Simulation summary

We ran r2SCAN meta-GGA on Y₄Cu₂ZnAl (R-3m, #166) and found that its average net Bader charge per Y atom is 1.49 e, its average net Bader charge per Cu atom is -1.39 e, its average net Bader charge per Zn atom is -1.66 e and its average net Bader charge per Al atom is -1.55 e. When Y₄FeAu (C2/c, #15) is calculated with r2SCAN meta-GGA, the heat of formation is -0.23 eV atom⁻¹. When CoPd (Pmma) is calculated with r2SCAN meta-GGA, the lightness in the CIE L*a*b* color space is 84, the a* (CIELAB colour) is 1, the b* coordinate in CIELAB colour space is 3 and the CIELAB chroma is 3. When Ba₂Zn₃In₄Sn (P-4m2, #115) is calculated with r2SCAN meta-GGA, the orbital-resolved DOS at EF for Ba 5d (eV⁻¹ per Ba atom) is 0.43, the orbital-resolved DOS at EF for Zn 3d (eV⁻¹ per Zn atom) is 0.009, the orbital-resolved DOS at EF for In 5s (eV⁻¹ per In atom) is 0.040, the orbital-resolved DOS at EF for In 5p (eV⁻¹ per In atom) is 0.44, the orbital-resolved DOS at EF for Sn 5s (eV⁻¹ per Sn atom) is 0.061 and the orbital-resolved DOS at EF for Sn 5p (eV⁻¹ per Sn atom) is 0.30. When Cs₂Ru(NO)(C₂O₄)Cl₃ (P-1, #2) is calculated with r2SCAN meta-GGA, the absolute value of the nuclear quadrupole coupling constant of nitrogen is 1.35 MHz and the N NQR frequency ν_NQR (highest line) is 1.06 MHz. When the 119Sn Mössbauer resonance in vacancy-ordered double perovskite cesium chlorostannate is calculated with r²SCAN+rVV10, the Sn isomer shift relative to CaSnO₃ or SnO₂ is 0.67 mm/s and the Sn quadrupole splitting is 0.00 mm/s. We ran HSE06 hybrid DFT on antiperovskite Li₃HSe and found that its computed smallest direct gap is 4.99 eV and its computed band gap with SOC is 4.42 eV. When Na₂MnSe₃ (C2/m, #12) is calculated with r2SCAN meta-GGA, the mean atoms-in-molecules (AIM) basin volume for Na is 9.5 Å3, the mean atoms-in-molecules (AIM) basin volume for Mn is 10.6 Å3 and the mean atoms-in-molecules (AIM) basin volume for Se is 34.1 Å3. When CaEuAuBi (F-43m, #216) is calculated with r²SCAN+U, the ⟨μ_spin(Eu)⟩ including induced moments is 6.98 Bohr magnetons. We ran r²SCAN+rVV10 shifted to the HSE06 gap on RbPmMgBr₆ (P-31c, #163) and found that its refractive index extrapolated to infinite wavelength is 1.75, its ε∞ is 3.05, its refractive index at 589 nm is 1.78, its long-wavelength Δn is 0.023, its birefringence (λ = 589 nm) is 0.026 and its Abbe number (νd) is 31. When Ba₂Ni₂Cu (Immm, #71) is calculated with r2SCAN meta-GGA, the interband ε2 averaged over 800–2500 nm is 27. We ran HSE06 hybrid DFT on TlCu2ICl2 (P21/m) and found that its computed bandgap energy is 3.31 eV.